Calculated properties

| Formula | Symmetry | System | Theory | Remark | Result |
|---|---|---|---|---|---|
| Os2P2NCl | Pc | (010) surface, 11.2 Å film | DFT (PBE) | doubtful: it includes the strain energy of another functional's geometry | γ_surf 0.12 J/m² |
| monoclinic MgCdZnO₃ | Cm, no. 8 | Ni_Zn, 1 in 6 | DFT-LDA | - | net spin magnetic moment per cell 2.076 μ_B; highest spin magnetic moment among all atomic sites 1.577 μ_B |
| orthorhombic PtNiGe₂ | Pmn2₁, no. 31 | (100) slab, 3.6 Å film | DFT-LDA | - | electron work function 5.14 eV |
| Sb4S3Te3 | - | sheet | DFT (PBE) | doubtful | ionization potential 5.02 eV |
| hexagonal Hf₃As₂S₃ | P6̄2m, no. 189 | Si_As, 1 in 6 | PET-OMat-S (machine-learned potential) | - | substitution energy E_sub 1.38 eV |
| Si4Ge3C | P-43m | - | DFT-LDA | - | D(E) averaged from about 0.4 eV below to about 0.4 eV above E_F 0.099 states/eV per atom |
| MoB4 | Immm | neutral H interstitial, 40-atom cell | DFT (r2SCAN) | - | D(E) averaged from about 0.4 eV below to about 0.4 eV above E_F 0.102 states/eV per atom |
| beta′-AgCd | - | Cd_Ag×, 32-atom cell, Ag-rich | PET-OMAD-S (machine-learned potential) | - | formation energy E_f 0.26 eV |